First-principles data

At the RPBE-D3//r²SCAN+rVV10 level, WCl5/GaN(0001) with OH and H2O on the top-layer Ga atoms in a 3:1 ratio (coverage 0.95 per nm², reacted: split into WOCl4 (with O from the surface, unbound) and Cl (on Ga), 1 W-Cl bond opened) (remark: not checked against measurements; the slab has an unscreened polarization field; the surface is metastable, as it has a lower form; other products may be lower) shows an adsorption energy with surface reaction, referenced to the gas-phase molecule (exothermic negative) of -2.08 eV.
According to rev-vdW-DF2//r²SCAN+rVV10, adsorbed B2H6 on a bare monoclinic HfO2 (001) surface (coverage 0.95 per nm², reacted: split into BH2 (on Hf and O) and BH4 (on Hf), 2 B-H bonds opened) (remark: not checked against measurements; the surface is metastable, as it has a lower form; other products may be lower) has an adsorption energy with surface reaction, referenced to the gas-phase molecule (exothermic negative) of -2.12 eV.